{"compound": "amorphous InGaZnO₄ bearing 6.9 OH groups per square nanometer", "system": "surface Ga atom (bonded to 5 O; 4.4 Å below the adsorbate-free surface's top heavy atom) beside intact adsorbed MgCp2, coverage 0.86 per nm²", "method": "PBEsol ΔSCF on r²SCAN+rVV10 geometries", "remark": "its lab check passed, but had no case like this; one small patch, and a learned potential made the glass; the surface is metastable, as it has a lower form; partly dissociated, with a bond stretched by over 18%; its calibration, in a metal, may not carry over; a bond of the surface opens", "core-level Ga 2p3/2 binding energy (from the vacuum level of the adsorbate-free surface, calibrated to one measured line) [eV]": 1121.74}